## Nd2CuO4-type La2PdO4
SCAN results
remark: doubtful
density of states within about 0.2 eV of the Fermi energy: 0.229 states/eV per atom

## rock-salt ZrN (Fm-3m)
GGA-PBEsol results
density of states within about 0.2 eV of the Fermi energy: 0.335 states/eV per atom
average Fermi velocity: 10.17 10⁵ m/s